When the etch step CH3Cl(g) → CH3 (on 1 Ge) + Cl (on 1 Ge) (CH3Cl breaking its C-Cl bond) on bare Ge(111), with adatoms and rest atoms (2×2) (1.66 nm² cell) is calculated with r²SCAN+rVV10 (remark: not checked against measurements), the adsorption energy before reaction (negative if bound) is -0.36 eV and the reaction energy (from the separated reactants to the product) is -2.08 eV.
We ran rev-vdW-DF2//r²SCAN+rVV10 on the reaction Mg-O-H* + SiCl4 → Mg-O-SiCl3* + HCl (next cycle's ligand exchange; following O-H* + MgCp2 → O-Mg(C5H5)* + CpH and then O-Mg(C5H5)* + H2O → O-Mg(OH)* + CpH; the grafted Mg is bonded to two O and one OH of the surface) on OH-terminated α-cristobalite SiO2(101) with 4.9 OH nm⁻² as single silanols (1.63 nm² cell) (remark: not checked against measurements; the starting surface has a lower form) and found that its adsorption energy before reaction (negative if bound) is -1.29 eV, its reaction energy (from the separated reactants to the separated products) is -0.64 eV, its reaction energy (from the separated reactants to the separated products, at the best site found) is -0.83 eV, its reaction energy (from the separated reactants to the adsorbed products, before desorption) is -1.07 eV and its desorption energy of the gaseous product is 0.43 eV.